Simulation summary

EuB2Se4 in R-3 was studied in PBE+U, where its lattice constant a equals 9.201 Å and its lattice constant c equals 22.99 Å.

Within r²SCAN0, Cu3TaTe3Se in R3m (-1.2% biaxial strain in the (10-10) plane) is found to have a calculated smallest direct gap of 3.071 eV.